Simulation summary

## amorphous In-Zn-O with In:Zn = 5:1, O atom (bonded to 4 In; 3.50 Å from the defect) at interstitial H (charge +1; as a hydroxyl; nearest metals In at 2.6 Å, In at 2.7 Å, In at 2.7 Å, In at 2.8 Å and In at 2.8 Å)
DFT (r2SCAN) results
remark: such values missed their lab check; a learned potential made the glass
¹⁷O NMR quadrupolar coupling parameter C_Q: -2.52 MHz
EFG asymmetry parameter η: 0.31

## amorphous multicomponent oxide with In, Ga and Zn cations in a mole ratio of 1:2:1, O atom (of a hydroxyl; neighbours Ga at 1.89 Å (which has 4 O), Ga at 1.99 Å (5 O); H at 0.980 Å; 0.98 Å from the defect) at interstitial H (charge -1; as a hydroxyl; nearest metals Ga at 2.4 Å, Ga at 2.4 Å, In at 2.8 Å, Ga at 2.9 Å and Ga at 3.0 Å)
HSE06 on r2SCAN geometries results
remark: such values missed their lab check; a learned potential made the glass; it may ionize in a larger cell; metals trap two of the electrons, and in HSE06 such forms are almost never as stable as charge +1; includes a lasting rearrangement of the glass
¹⁷O NMR quadrupolar coupling parameter C_Q: 8.31 MHz
EFG asymmetry parameter η: 0.37